cubic InNiCoMg in F-43m, cubic
functional: DFT (PBEsol)
theoretical bandgap energy: 0.0 eV

Ti2In2N in R-3m
functional: DFT (PBEsol)
volume: 16 Å^3/atom

CoSe, sheet, two layers, turned 180°, Se over Co
functional: EV93
density of states N(E) averaged over approximately E$_{F}$ ± 0.2 eV: 0.894 states/eV per atom

orthorhombic BiAg$_{2}$Sb in Pma2, orthorhombic, (2,2) superlattice
functional: DFT (r2SCAN)
remark: doubtful
refractive index at 589 nm: 1.845

trigonal GaInFe$_{4}$ in P-3m1, trigonal, (1,1) superlattice
functional: DFT (PBEsol)
volume: 13 Å^3/atom

monoclinic ScRbSeS in Pc, monoclinic, (2,2) superlattice
functional: hybrid DFT (HSE06)
remark: doubtful
hole effective mass (harmonic mean over directions): 0.534 mₑ

tetragonal CdGeN$_{2}$ in I-42d, tetragonal
functional: DFT (LDA)
theoretical bandgap energy: 1.0 eV

hexagonal AlTi$_{2}$O in P6$_{3}$/mmc, hexagonal
functional: DFT (LDA)
density of states N(E) averaged over approximately E$_{F}$ ± 0.4 eV: 0.605 states/eV per atom

LaPt2Ga2 in P4/nmm
functional: PBEsol+SOC
density of states N(E) averaged over approximately E$_{F}$ ± 0.4 eV: 0.646 states/eV per atom

hexagonal AuMgB$_{4}$ in P6/mmm, hexagonal, (1,1) superlattice
functional: AM05
ΔH$_{f}$: 0.3 eV/atom

tetragonal Zn$_{2}$SSe in I-42d, tetragonal
functional: hybrid DFT (HSE06)
theoretical bandgap energy: 2.8 eV

orthorhombic RbO in Cmce, orthorhombic
functional: rSCAN
optical absorption threshold at 10 per micron: 3.473 eV
optical reflectance for 589 nm light: 7.052 %
refractive index at 589 nm: 1.723
absorption index k at 589 nm: 0.000
refractive index at 193 nm: 1.854
absorption index k at 193 nm: 0.301